Q: What does r²SCAN on HSE06 geometries give for C on Si's site next to C on Si's site in 3C-SiC (F-43m) (3C polytype, charge +1, spin 1/2, about Cs symmetry, nucleus: C with 1 C at 1.67 Å and 3 Si at 1.92 to 1.93 Å, 2.53 Å from the atom with the most spin)?
A: The ∫(ρ↑ − ρ↓) dV over the atom's Voronoi cell is 0.055 electrons.